NCO⁻ + B(NCO)<sub>2</sub> fragmentation channel in DEA to gaseous B(NCO)<sub>3</sub> / PBE0-D3(BJ)//ωB97X-D3(BJ) (remark: not checked against measurements) / thermochemical threshold energy at 0 K 2.13 eV
gas-phase silylation NiCp2 + SiH4 → Ni(SiH3)Cp + CpH / transition-state theory with Eckart tunneling on ωB97M-V//ωB97X-D3(BJ) (remark: not checked against measurements) / log10 of the rate constant in cm³ molecule⁻¹ s⁻¹ (100 °C, high-pressure limit) -36.2 / log10 of the rate constant in cm³ molecule⁻¹ s⁻¹ (200 °C, high-pressure limit) -31.2 / log10 of the rate constant in cm³ molecule⁻¹ s⁻¹ (300 °C, high-pressure limit) -27.8 / log10 of the rate constant in cm³ molecule⁻¹ s⁻¹ (400 °C, high-pressure limit) -25.4